First-principles data

Within PBE+D4, orthorhombic BiSbO4(010) (space group Cmmm) (11.2 Å slab) (remark: doubtful: it includes the strain energy of another functional's geometry) is found to have a surface formation energy of 0.62 J m⁻². The (11-20) surface of In2Ga2AlAs5 (space group R3m) (4.1 Å film) was studied in PBEsol, where its surface formation energy equals 0.50 J m⁻². A (001)-oriented surface of orthorhombic magnesium zirconium oxide (MgZr2O5) (space group Cmcm) (5.2 Å slab) was studied in rigid-ion Morse (force field), where its surface formation energy equals 2.56 J m⁻². The (11-20) surface of CSi3 (space group R3m) (8.2 Å film) was studied in PET-MAD-S 1.6 (machine-learned potential), where its surface formation energy equals 1.00 J m⁻². A (100)-oriented surface of orthorhombic palladium nickel silicide (PdNiSi2) (space group Pmn2_1) (6.8 Å slab) was studied in SevenNet-l3i5 (machine-learned potential), where its surface formation energy equals 1.43 J m⁻². rock salt NiO(001) (8.4 Å slab) was studied in revPBE (remark: not the ground state; doubtful: it includes the strain energy of another functional's geometry), where its surface formation energy equals 0.40 J m⁻². Within r²SCAN, a (10-10)-oriented surface of hexagonal magnesium telluride (MgTe) (space group P6_422) (14.2 Å slab) is found to have a surface formation energy of 0.42 J m⁻². Within PET-OMAD-S (machine-learned potential), orthorhombic Au-In-Sn compound AuIn2Sn2(010) (space group Fmm2) (4.9 Å slab) (remark: doubtful) is found to have a surface formation energy of 0.46 J m⁻². Within PET-OMAD-S (machine-learned potential), a (100)-oriented surface of monoclinic lead cadmium telluride (Pb3Cd2Te5) (space group C2/m) (6.4 Å slab) is found to have a surface formation energy of 0.47 J m⁻². A (100)-oriented surface of tetragonal cobalt nickel silicide (CoNiSi4) (space group P4/nmm) (3.8 Å slab) was studied in PBE, where its surface formation energy equals 1.47 J m⁻². ferroelectric LiNbO3(11-20) (10.3 Å slab) was studied in LDA (remark: doubtful: it includes the strain energy of another functional's geometry), where its surface formation energy equals 1.47 J m⁻². baddeleyite-type TaNO(001) (10.1 Å slab) was studied in PBE (remark: doubtful: it includes the strain energy of another functional's geometry), where its surface formation energy equals 1.49 J m⁻².